First-principles data

## tetragonal GeS$_2$ [I$\bar{4}$2d, tetragonal]
r2SCAN+rVV10 results
mass per unit volume: 3.25 g/cm^3
energy relative to competing phases: -118 meV atom⁻¹
cohesive energy per atom: 3.80 eV/atom
observed: GeS2 (orthorhombic, Fdd2): density 2.94 g/cm³ (single crystal); GeS2 (phase not stated): cohesive energy 3.63 eV per atom (heats of formation)

## KNO2 [Cm]
r²SCAN results
ε$_∞$: 2.05
min ω$_{opt}$(Γ): 87 cm⁻¹
highest Γ-point phonon frequency including LO–TO splitting: 1361 cm⁻¹
wavenumber of the lowest infrared-active vibration: 87 cm⁻¹
Δn(0): 0.49